Computed values

r²SCAN gives MgZnTe2 (I-42d) a calculated minimum direct band gap of 2.41 eV.
r²SCAN predicts that the (107) surface of Lu3Ag2Zn2 (I4/mmm) has an electron work function of 3.79 eV.
r2SCAN+rVV10 predicts that a (001)-oriented surface of Al6CsKN4O4 (P-42_1m) has an ionization energy of 1.36 eV.
HSE06 gives Al4Sb2SeTe2 (Cm) a calculated minimum direct band gap of 2.22 eV and a calculated band gap including spin-orbit coupling of 2.01 eV.
HSE06 gives ordered ZrSe0.75S1.25 (R3m) a calculated minimum direct band gap of 0.84 eV.
r²SCAN gives Ge2SbTeZr2 (P4/nmm) a net spin moment of 0.00 μB per atom.
r²SCAN predicts that AlBMgO5Zn (Pbam) has a bulk modulus B of 187 GPa.
r2SCAN+rVV10 predicts that RhTe5Y6 (C2/m) has a bulk modulus B of 53 GPa.